DFT results

Task: estimate the DFT (r2SCAN) result for Ta at the Σ3 (112)[1-10] symmetric tilt grain boundary in bcc W (substituting on the most compressed W site, one solute atom per 0.74 nm²) (remark: this method missed its lab check).
Answer: energy change on moving the solute from a substitutional site in bulk W to the segregation site 0.10 eV